SnAsSe3, free-standing 2D crystal, uniaxially strained in-plane by +4.8%, normal to a shortest lattice vector, remaining dimensions unchanged by DFT (PBEsol) -> electron affinity (EA) 4.74 eV
ScSbSeTe2, free-standing 2D crystal by r2SCAN meta-GGA (remark: doubtful) -> electron affinity (EA) 4.68 eV
Cu2ReBr6, free-standing 2D crystal by r2SCAN meta-GGA -> electron affinity (EA) 4.94 eV
stannous oxide, free-standing 2D crystal, +6% equibiaxial in-plane strain by DFT (PBE) -> electron affinity (EA) 2.82 eV
HgSnS2, free-standing 2D crystal by DFT-LDA (remark: doubtful) -> electron affinity (EA) 4.66 eV
GaTe, sheet, on the lattice of GaSe by HSE06@PBE -> electron affinity (EA) 3.41 eV
ZrHfS2Se2, free-standing 2D crystal by HSE06@PBE -> electron affinity (EA) 4.72 eV
ZrPb3S8, free-standing 2D crystal by DFT (PBE) -> electron affinity (EA) 6.52 eV
HfSSe, free-standing 2D crystal, +1.5% equibiaxial in-plane strain by DFT (PBE) -> electron affinity (EA) 4.90 eV
arsenic(III) iodide, free-standing 2D crystal, +0.5% equibiaxial in-plane strain by DFT (PBEsol) -> electron affinity (EA) 3.93 eV
indium(II) sulfide, free-standing 2D crystal by PBE+D3(BJ)+SOC -> electron affinity (EA) 4.34 eV
WMoTe4, free-standing 2D crystal, -1.2% equibiaxial in-plane strain by LDA+SOC -> electron affinity (EA) 3.88 eV
GeSiCS, free-standing 2D crystal by rev-vdW-DF2 (remark: doubtful) -> electron affinity (EA) 3.49 eV
WPCl, sheet by HSE06@PBE (remark: doubtful) -> electron affinity (EA) 5.13 eV
ZrSnS4, sheet, +1% biaxial strain in its plane by DFT (PBEsol) -> electron affinity (EA) 6.45 eV
In2TeSe, free-standing 2D crystal by DFT (PBE) (remark: doubtful) -> electron affinity (EA) 4.22 eV
AgPb4O4Cl, free-standing 2D crystal, +1% equibiaxial in-plane strain by DFT (PBE) -> electron affinity (EA) 2.83 eV
As4Se3S3, sheet by DFT (PBE) (remark: doubtful) -> electron affinity (EA) 3.69 eV
GeSe, sheet, -1.5% biaxial strain in its plane by RPBE (remark: doubtful: it relaxed to a cell whose proportions differ from the given one's by over 8%) -> electron affinity (EA) 3.23 eV
hafnium(IV) selenide, free-standing 2D crystal, +0.8% in-plane uniaxial strain perpendicular to the shortest lattice vector by DFT-LDA -> electron affinity (EA) 5.24 eV
PTeBiSe2, sheet by HSE06 hybrid DFT (remark: doubtful) -> electron affinity (EA) 4.60 eV
GeBi2Te4, free-standing 2D crystal, +3% equibiaxial in-plane strain by DFT (PBE) (remark: doubtful) -> electron affinity (EA) 5.38 eV
WSSe, free-standing 2D crystal, -1% equibiaxial in-plane strain by SCAN (remark: doubtful) -> electron affinity (EA) 3.98 eV
molybdenum(IV) telluride, free-standing 2D crystal by HSE06@PBE -> electron affinity (EA) 3.29 eV
WSeTe, free-standing 2D crystal by r2SCAN meta-GGA -> electron affinity (EA) 3.61 eV
Ge2SSe, free-standing 2D crystal, +0.5% equibiaxial in-plane strain by DFT (PBE) (remark: doubtful: it relaxed to a cell whose proportions differ from the given one's by over 8%) -> electron affinity (EA) 3.58 eV
MgZnPI, free-standing 2D crystal, +2% in-plane uniaxial strain perpendicular to the shortest lattice vector by HSE06@PBE (remark: doubtful) -> electron affinity (EA) 1.90 eV
HfZrS4, free-standing 2D crystal, +1% in-plane uniaxial strain perpendicular to the shortest lattice vector by DFT (PBE) -> electron affinity (EA) 5.22 eV
BiSbI6, free-standing 2D crystal by r2SCAN meta-GGA -> electron affinity (EA) 3.92 eV
HfTiSe4, free-standing 2D crystal by r2SCAN meta-GGA -> electron affinity (EA) 5.39 eV
lead(II) selenide, free-standing 2D crystal, +2.4% equibiaxial in-plane strain by DFT (PBE) -> electron affinity (EA) 3.26 eV
BiVBr6, free-standing 2D crystal, uniaxial strain of +1% parallel to the shortest primitive vector by DFT (PBE) -> electron affinity (EA) 5.73 eV